Calculated properties

| crystal | system | method | remark | C_Q(¹⁷O) [MHz] | asymmetry η_Q of the quadrupole coupling tensor |
|---|---|---|---|---|---|
| amorphous InGaZnO4 (a-InGaZnO4) | O atom (bonded to 4 In; 3.06 Å from the defect) at interstitial H (charge +1; as a hydroxyl; nearest metals Ga at 2.3 Å, Zn at 2.5 Å, Zn at 2.5 Å, In at 2.6 Å and Zn at 2.7 Å) | r²SCAN | such values missed their lab check; a learned potential made the glass | 3.61 | 0.31 |